Computed values

Task: estimate the r²SCAN+D3(BJ) result for Pb5GeSi2 (space group #8).
Answer: DOS near EF (about ±0.2 eV) 0.158 states/eV per atom